First-principles data

compound; space group; theory; V/N [Å³/atom]
PaN; Fm-3m; MACE-MPA-0 (machine-learned potential); 15